| formula | space group | functional | remark | formation energy per atom [eV atom⁻¹] |
|---|---|---|---|---|
| SrRhGe3 | I4mm | PET-OMat-S (machine-learned potential) | - | -0.6 |
| Mn3V2PtC2 | #8 | LDA | doubtful: it includes the strain energy of another functional's geometry | -0.2 |
| Ta4ReWMn2 | #25 | r2SCAN | - | -0.2 |
| Na4Lu4Se5S3 | #8 | WC | doubtful: it includes the strain energy of another functional's geometry | -1.8 |
| Mg2Cd5HgS8 | #42 | HSE06 | - | -0.9 |
| Ga2AlN2P | P63mc | PBEsol | - | -0.6 |
| Nb3S4 | #164 | vdW-DF | doubtful: it includes the strain energy of another functional's geometry | -1.1 |
| Mn3FeSe4F4 | #156 | TM | doubtful: it includes the strain energy of another functional's geometry | -1.2 |
| Ti2Sn2SSe7 | #8 | rVV10 | - | -0.7 |
| Pt2B | #58 | r²SCAN+SOC | - | -0.2 |
| MgSc2Br6 | C2/m | r²SCAN+D3(BJ) | - | -1.9 |
| Ag5Sn | #65 | vdW-DF2 | doubtful: it relaxed to a cell whose proportions differ from the given one's by over 8% | 0.1 |
| Sr2ZnSb2 | Ibam | MACE-MPA-0 (machine-learned potential) | - | -0.8 |
| La12AgAu2Zn6Al3 | #5 | r²SCAN+SOC | doubtful: it includes the strain energy of another functional's geometry | -0.4 |
| Co3Ni3Cu | #160 | PBEsol | - | 0.0 |
| CoPd8 | #139 | MACE-MPA-0 (machine-learned potential) | - | 0.0 |